## Cs3Cl2Br (P-6m2), +1.6% uniaxial strain along [0001], other dimensions held
rSCAN results
calculated E_gap: 4.9 eV